DFT results

compound	space group	method	result
tetragonal RbIn2ClBr2	I4/mmm	r2SCAN meta-GGA	a 4.680 Å; cell length c 19.97 Å; theoretical density 3.876 g cm⁻³; average nearest-neighbor distance 3.266 Å; average distance between Cl and its 6 nearest neighbours 3.298 Å
cubic WSe3 (tungsten triselenide)	Im-3	r2SCAN meta-GGA	a 8.947 Å; theoretical density 7.804 g cm⁻³; average nearest-neighbor distance 2.482 Å; average distance between W and its 6 nearest neighbours 2.482 Å